{"formula": "AgCl2F2", "sg": "P4/mbm", "xc": "r²SCAN+rVV10", "electrons per atom (filled shells, Ag 4d)": 9.3, "band centre from the valence band top (filled shells, Ag 4d) [eV]": -2.66, "electrons per atom (filled shells, Cl 3p)": 4.8, "band centre from the valence band top (filled shells, Cl 3p) [eV]": -3.12, "electrons per atom (filled shells, F 2p)": 5.6, "band centre from the valence band top (filled shells, F 2p) [eV]": -3.09}